First-principles data

compound, space group, functional, remark, alloy formation enthalpy from the Pm parent compounds Sn2Ge5Si and Sn2Ge5C [meV atom⁻¹]
Sn4Ge10SiC, Pm, r²SCAN, doubtful: it includes the strain energy of another functional's geometry, -60.62